compound & space group & case & method & result \\
\hline
ScZrIn & P6_3/mmc, hexagonal & (10-10) surface, 8.6 Å thick layer & PET-OMat-S (machine-learned potential) & surface formation energy 1.28 J/m^2 \\
Pb3Sn2SeTe4 & Imm2, orthorhombic & - & HSE06 & calculated E_g (direct) 0.576 eV \\